Calculated properties

1. interstitial O near the interface of amorphous SiO2 on amorphous InGaZnO4, 3.0 Å into the amorphous InGaZnO4 from interface 2, bonded to 1 In + 1 O at charge +1, bonded to 3 In at charge -2: HSE06 (remark: one site in one model; one charge is only metastable; the glass itself may hold the carrier; includes a wider rearrangement of the stack; this method missed its lab check) (0/-1) charge transition level above the VBM of amorphous InGaZnO4 3.14 eV, CTL (0/-1) depth below the a-InGaZnO4 CBM -0.52 eV, (0/-1) charge transition level above the VBM of amorphous SiO2 4.31 eV, CTL (0/-1) depth below the a-SiO2 CBM 3.16 eV
2. O vacancy with added SH near the interface of amorphous Al2O3 on amorphous InGaZnO4, within non-crystalline Al2O3, 0.6 Å from interface no. 1: HSE06 (remark: one site in one model; a metastable level; the glass itself may hold the carrier; the passivant doesn't stay bonded at the defect; this method missed its lab check) (+3/+2) charge transition level above the VBM of amorphous InGaZnO4 2.61 eV